Computed values

## SrNb<sub>6</sub>O<sub>16</sub> [Amm2]
r2SCAN results
average atomic basin volume of strontium from Bader analysis: 16.1 Å³
average atomic basin volume of niobium from Bader analysis: 9.0 Å³
average atomic basin volume of oxygen from Bader analysis: 14.1 Å³

## MnZn<sub>2</sub> [P-62m]
r2SCAN results
free-carrier plasma frequency: 3.91 eV
rms electron group velocity at E<sub>F</sub>: 4.95 ×10⁵ m/s
bulk resistivity × electron mean free path: 17.8 ×10⁻¹⁶ Ω m²
lowest plasma frequency ω<sub>p</sub>: 3.72 eV
Drude plasma energy (maximum over directions): 4.27 eV
product of bulk resistivity and mean free path (ρ<sub>0λ</sub>) along the optimal axis: 15.1 ×10⁻¹⁶ Ω m²

## MgNbNiIr [F-43m]
r2SCAN results
E<sub>f</sub>: -0.39 eV per atom

## Ag2AuAsSe4 [I-4]
r2SCAN+rVV10 results
average atomic basin volume of silver from Bader analysis: 23.4 Å³
average atomic basin volume of gold from Bader analysis: 26.6 Å³
average atomic basin volume of arsenic from Bader analysis: 19.1 Å³
average atomic basin volume of selenium from Bader analysis: 27.9 Å³

## Fe6CoRu [R-3m]
r2SCAN results
C<sub>abs</sub>/V of a small sphere in water (400–700 nm): 13 μm²/μm³
C<sub>abs</sub>/V of a small sphere in water (700–1350 nm): 3.7 μm²/μm³

## Y<sub>6</sub>ScZn<sub>2</sub> [C2/m]
r2SCAN results
logarithmic derivative of the magnetic moment with respect to volume: 3.27
bulk modulus: 47.4 GPa

## Fe4Ni2GeSi [P-4m2]
r2SCAN results
mean atomic volume: 11.4 A^3/atom

## PtCu<sub>4</sub>Au<sub>4</sub> [I4/mmm]
r2SCAN results
free-carrier plasma frequency: 6.18 eV
rms electron group velocity at E<sub>F</sub>: 8.90 ×10⁵ m/s
bulk resistivity × electron mean free path: 12.1 ×10⁻¹⁶ Ω m²
lowest plasma frequency ω<sub>p</sub>: 6.16 eV
Drude plasma energy (maximum over directions): 6.21 eV
product of bulk resistivity and mean free path (ρ<sub>0λ</sub>) along the optimal axis: 11.7 ×10⁻¹⁶ Ω m²

## Cs4NaPa3Se8 [R-3m]
r2SCAN+rVV10 results
total magnetic moment per atom: 0.00 μ_B/atom

## K<sub>3</sub>PtHS<sub>2</sub>O<sub>6</sub>Cl<sub>2</sub> [Cmc2<sub>1</sub>]
r2SCAN results
shortest H–O distance: 1.19 Å
shortest S–O distance: 1.47 Å
shortest Pt–S distance: 2.24 Å
shortest Pt–Cl distance: 2.41 Å
shortest K–O distance: 2.72 Å

## Cs<sub>2</sub>Sn<sub>3</sub>Se<sub>7</sub> [C2/c]
r2SCAN+rVV10 results
average atomic basin volume of cesium from Bader analysis: 39.8 Å³
average atomic basin volume of tin from Bader analysis: 18.9 Å³
average atomic basin volume of selenium from Bader analysis: 39.0 Å³

## Fr<sub>3</sub>Ag<sub>3</sub>As<sub>2</sub> [R-3m]
HSE06 results
theoretical band gap: 1.95 eV

## Sr<sub>2</sub>GaNbO<sub>6</sub> [C2/m]
r2SCAN results
energy offset between the first and second valence bands: 0.00 eV

## Ca<sub>2</sub>Pd<sub>4</sub>InSb<sub>3</sub> [P-4m2]
r2SCAN results
shortest Pd–Sb distance: 2.59 Å
shortest Pd–In distance: 2.70 Å
shortest Ca–Sb distance: 3.37 Å

## WNi<sub>3</sub>Rh [P2<sub>1</sub>/m]
r2SCAN results
interband ε<sub>2</sub> at 3 eV: 28
interband ε<sub>2</sub> at 5 eV: 9.6

## NaLaTi<sub>2</sub>O<sub>6</sub> [Pmn2<sub>1</sub>]
HSE06 results
theoretical band gap: 3.68 eV

## Na<sub>9</sub>ScMo<sub>6</sub>O<sub>24</sub> [R-3]
r2SCAN results
shortest Mo–O distance: 1.74 Å
shortest Sc–O distance: 2.08 Å
shortest Na–O distance: 2.31 Å

## Sc6Rh5Sn [Immm]
r2SCAN results
CIE 1976 lightness: 66
redness (a*): 12
yellowness (b*): 5
chroma (C*<sub>ab</sub>): 13

## Ca<sub>2</sub>LaRh<sub>2</sub> [Immm]
r2SCAN results
remark: metallic, and in good metals electrons carry most of the heat
bulk modulus divided by modulus of rigidity: 2.69
longitudinal elastic wave velocity (v<sub>l</sub>): 3.72 km s⁻¹
sound velocity v<sub>T</sub> (shear mode): 1.86 km s⁻¹
mean sound speed: 2.08 km s⁻¹
Debye temp.: 213 K
minimum lattice thermal conductivity: 0.49 W/m·K

## K<sub>2</sub>MgP<sub>2</sub>S<sub>6</sub> [P2<sub>1</sub>/c]
r2SCAN with spin–orbit coupling results
energy separation of the spin-split valence bands: 0.00 meV
valence-band linear Rashba/Dresselhaus spin-splitting coefficient: 0.00 eV Å
conduction-band spin splitting: 0.00 meV
spin-splitting strength α in the conduction band: 0.00 eV Å

## HfTa<sub>4</sub>W [C2/m]
r2SCAN results
(ρλ)_max (worst transport axis): 9.03 ×10⁻¹⁶ Ω m²

## BaCuO<sub>2</sub> [Cmcm]
r2SCAN shifted to the HSE06 gap results
index of refraction along a at a wavelength of 589 nm: 1.89
refractive index along the b axis at 589 nm: 2.08
n (E ∥ c, λ = 589 nm): 3.07

## YAl<sub>3</sub>C<sub>3</sub> [P6<sub>3</sub>/mmc]
r2SCAN with spin–orbit coupling results
energy separation of the spin-split valence bands: 0.00 meV
valence-band linear Rashba/Dresselhaus spin-splitting coefficient: 0.00 eV Å
conduction-band spin splitting: 0.00 meV
spin-splitting strength α in the conduction band: 0.00 eV Å

## Hf2RuZn [P4/mmm]
r2SCAN results
bare intraband plasma frequency ħω_p: 3.18 eV
smallest principal Drude plasma energy ħω_p: 2.99 eV
energy of the lowest-lying plasmon: 6.28 eV
solar absorptance α<sub>s</sub> (opaque): 45 %
VLT (10 nm film): 20 %
spectral width of the hyperbolic regime: 0.00 eV

## Sc3AuN [Imma, no. 74]
r2SCAN results
average atomic basin volume of scandium from Bader analysis: 11.0 Å³
average atomic basin volume of gold from Bader analysis: 36.7 Å³
average atomic basin volume of nitrogen from Bader analysis: 14.4 Å³

## La<sub>2</sub>Pt<sub>2</sub>Cu [Immm]
r2SCAN results
DOS(E<sub>F</sub>) (with SOC): 0.76 per eV per atom
atomisation energy per atom including spin-orbit effects: 5.28 eV per atom

## Pt<sub>12</sub>Si<sub>5</sub> [I4/m]
r2SCAN results
C<sub>abs</sub>/V of a small sphere in water (400–700 nm): 15 μm²/μm³
C<sub>abs</sub>/V of a small sphere in water (700–1350 nm): 4.5 μm²/μm³

## Sr<sub>10</sub>Mg<sub>5</sub>WMo<sub>4</sub>O<sub>30</sub> [P-1]
r2SCAN results
W-site V<sub>zz</sub>: 1.93 ×10²¹ V/m²
η<sub>Q</sub>(W): 0.19

## RuSeS [P2<sub>1</sub>3]
r2SCAN results
S-site V<sub>zz</sub>: 13.3 ×10²¹ V/m²
η<sub>Q</sub>(S): 0.00
magnitude of e²qQ/h at the S site: 22.3 MHz
highest zero-field quadrupole resonance frequency of the S nuclei: 11.1 MHz

## Ca<sub>2</sub>MgSnN [P4/mmm]
r2SCAN results
magnitude of e²qQ/h at the N site: 0.664 MHz
highest zero-field quadrupole resonance frequency of the N nuclei: 0.498 MHz

## Mo4AlGeC2 [P-6m2]
r2SCAN results
DOS at the Fermi level: 0.53 per eV per atom

## Y<sub>8</sub>CuSe<sub>7</sub> [Fm-3m]
r2SCAN results
remark: metallic, and in good metals electrons carry most of the heat
bulk modulus divided by modulus of rigidity: 1.85
longitudinal elastic wave velocity (v<sub>l</sub>): 4.71 km s⁻¹
sound velocity v<sub>T</sub> (shear mode): 2.64 km s⁻¹
mean sound speed: 2.94 km s⁻¹
Debye temp.: 303 K
minimum lattice thermal conductivity: 0.67 W/m·K